Simulation summary

MACE-MPA-0 (machine-learned potential) gives Ti2SSe3 [No. 10] (remark: doubtful: it includes the strain energy of another functional's geometry) a formation enthalpy of -1.05 eV atom⁻¹. r2SCAN+SOC predicts that FeCo2Zn [No. 225] has an electronic DOS in a window of about ±0.2 eV centered on the Fermi energy of 0.844 states/eV per atom, a highest spin magnetic moment among all atomic sites of 2.841 Bohr magnetons and a largest absolute orbital contribution to an atom's magnetic moment of 0.070 Bohr magnetons. SevenNet-0 (machine-learned potential) predicts that BaSrHfS4 [No. 107] has an atomic volume of 27.1 Å3/atom. r²SCAN predicts that HfZr3Ni2Ge2Si2 [No. 8] ((010)-plane biaxial strain: -4.5%) has an a-axis lattice constant of 9.388 Å, a unit-cell edge length b of 4.065 Å, a c-axis lattice parameter of 9.165 Å, a density of 8.297 g/cm³, a mean nearest-neighbour distance of 2.454 Å and a minimum first-shell coordination distance d_min of Hf of 2.666 Å. vdW-DF gives Ti3Ru [No. 71] an electronic DOS in a window of about ±0.2 eV centered on the Fermi energy of 1.123 states/eV per atom and an average electron speed at the Fermi level of 2.611 10⁵ m/s. vdW-DF2 gives C22H18B2 [P21/c] (at 2 GPa) (remark: doubtful) a hole effective mass (harmonic mean over directions) of 2.676 mₑ. HSE12 predicts that TaMoN [P4/nmm] has an electronic DOS in a window of about ±0.2 eV centered on the Fermi energy of 0.177 states/eV per atom. DFT-LDA predicts that Nb2Mn3Pt [No. 194] has an electronic DOS in a window of about ±0.4 eV centered on the Fermi energy of 1.022 states/eV per atom.